Crystal; Case; Theory; Remark; d33,f along the film normal [pm/V]
polar orthorhombic (Pca21) Hf0.5Zr0.5O2 with Sc on 6.25% of the cation sites and compensating vacancies on 1.56% of the O sites; (001) film at +2% biaxial strain, one quasi-random Hf15Zr15Sc2O63 cell, single domain, axis 1 the long one and 3 along the polarization as counted from fluorite; DFT (r2SCAN); not checked against measurements; -5.28